Computed values

[As(C2O4)(OH)2]- (solvent: water), seesaw, singlet, ligand bound by 2 carboxyl O; ligand, in any protonation state: oxalate by ωB97M-V/SMD//B3LYP-D4 with no outer waters -> minimum WBI of the As–O bonds to the ligand's carboxyl donor atoms 0.17, highest As–O(carboxyl) Wiberg bond order 0.57, smallest Wiberg bond order among the As–OH bonds 0.77, largest As–hydroxide Wiberg bond order 0.83